tetragonal Au<sub>2</sub>Pd [No. 139], neutral Pd interstitial, 27-atom supercell, Au-rich conditions | PET-OMat-S (machine-learned potential) | formation energy: 5.46 eV
monoclinic Al<sub>2</sub>Ga<sub>2</sub>SiO<sub>8</sub> [No. 12], neutral O vacancy (next to 2 Al and 1 Si), pure-element reservoirs, 26-atom supercell | SevenNet-l3i5 (machine-learned potential) | formation energy: 6.87 eV
trigonal Mo<sub>2</sub>Se<sub>3</sub>Te [No. 156], neutral H interstitial, pure-element reservoirs, 24-atom supercell | PET-OMat-S+D3(BJ) (machine-learned potential) | formation energy: 0.43 eV
cubic Y<sub>2</sub>O<sub>3</sub> [No. 206], neutral Y vacancy (site 1 of 2), 40-atom supercell, O-rich conditions | r²SCAN+D3(BJ) | formation energy: 5.41 eV
rhombohedral TiMg<sub>2</sub>GeO<sub>6</sub> [No. 146], neutral Mg vacancy (site 2 of 2), pure-element reservoirs, 40-atom supercell | LDA (remark: doubtful: it includes the strain energy of another functional's geometry) | formation energy: 9.06 eV
trigonal CuSi<sub>2</sub>P<sub>3</sub> [No. 156], neutral Cu interstitial, pure-element reservoirs, 24-atom supercell | PBEsol (remark: doubtful: it includes the strain energy of another functional's geometry) | formation energy: 0.43 eV
LiMgN [Pnma], neutral Li vacancy, 24-atom cell, from the pure elements | MACE-MPA-0 (machine-learned potential) | formation energy: 1.33 eV
trigonal GaIn<sub>2</sub>N<sub>3</sub> [No. 156], neutral H interstitial, pure-element reservoirs, 36-atom supercell | SevenNet-0+D3(BJ) (machine-learned potential) | formation energy: 0.22 eV
Rb2IrF6 [P-3m1], neutral Ir interstitial, 27-atom cell, from the pure elements | SevenNet-l3i5 (machine-learned potential) | formation energy: 4.02 eV
monoclinic CaCH<sub>2</sub>O<sub>3</sub>Cl [No. 12], neutral C interstitial, pure-element reservoirs, 32-atom supercell | r²SCAN+D4 (remark: doubtful: it includes the strain energy of another functional's geometry) | formation energy: 4.29 eV
monoclinic Ag<sub>2</sub>ScLi<sub>2</sub> [No. 12], neutral Li-on-Ag antisite defect, pure-element reservoirs, 30-atom supercell | PET-OMat-S (machine-learned potential) | formation energy: 0.65 eV
La2Cl3I3 [Amm2], neutral O interstitial, 24-atom cell, from the pure elements | PBEsol (remark: doubtful: it includes the strain energy of another functional's geometry) | formation energy: -0.49 eV
tetragonal YB<sub>4</sub> [No. 127], neutral Y vacancy, 40-atom supercell, Y-rich conditions | PET-OMat-S (machine-learned potential) | formation energy: 4.09 eV
cubic W<sub>4</sub>TiHf [No. 216], neutral Ti vacancy, pure-element reservoirs, 24-atom supercell | AM05 (remark: doubtful: it includes the strain energy of another functional's geometry) | formation energy: 6.17 eV
cubic ZnCd<sub>3</sub>S<sub>4</sub> [No. 215], neutral Cd vacancy, pure-element reservoirs, 32-atom supercell | PBEsol | formation energy: 3.94 eV
Ti2Pt2GeSi [R3m], neutral Ti-on-Pt antisite (next to 3 Ge, 1 Si and 4 Ti), 24-atom cell, from the pure elements | MACE-MPA-0+D3(BJ) (machine-learned potential) | formation energy: 3.54 eV
hexagonal AlAg [No. 187], neutral Al-on-Ag antisite defect, 36-atom supercell, Al-rich conditions | PBEsol (remark: doubtful: it includes the strain energy of another functional's geometry) | formation energy: 0.70 eV
tetragonal NiTiSi<sub>2</sub> [No. 123], neutral Si vacancy, pure-element reservoirs, 32-atom supercell | PBE | formation energy: 0.68 eV
monoclinic MgSr<sub>2</sub>B<sub>2</sub>S<sub>6</sub> [No. 12], neutral Sr vacancy, pure-element reservoirs, 33-atom supercell | PBEsol | formation energy: 5.39 eV
monoclinic ZnMg<sub>5</sub>O<sub>6</sub> [No. 8], neutral Li interstitial, pure-element reservoirs, 36-atom supercell | MACE-MPA-0 (machine-learned potential) | formation energy: 0.49 eV
trigonal VTaC [No. 156], neutral vanadium-on-Ta antisite defect, pure-element reservoirs, 27-atom supercell | WC (remark: doubtful: it includes the strain energy of another functional's geometry) | formation energy: 0.32 eV
4H-RuBaO<sub>3</sub> [No. 194], neutral Ru vacancy, pure-element reservoirs, 40-atom supercell | r²SCAN (remark: doubtful: it includes the strain energy of another functional's geometry) | formation energy: 2.49 eV
rhombohedral Ti<sub>2</sub>CdZnO<sub>6</sub> [No. 146], neutral Zn vacancy, pure-element reservoirs, 40-atom supercell | PBEsol | formation energy: 5.66 eV
ZrTaC2 [R-3m], neutral Ta-on-Zr antisite, 28-atom cell, from the pure elements | r²SCAN | formation energy: 0.96 eV